W4S3Se5 (#156), ordering with P3m1 symmetry, 10% of pairs unlike / PET-OMAD-S+D3(BJ) (machine-learned potential) / energy relative to the P3m1 ordering with 30% unlike pairs 5.728 meV per atom
Sn5S7Se3 (#156), ordering with P3m1 symmetry, 10% of pairs unlike / PBE+D3(BJ) / energy relative to the P3m1 ordering with 30% unlike pairs -1.231 meV per atom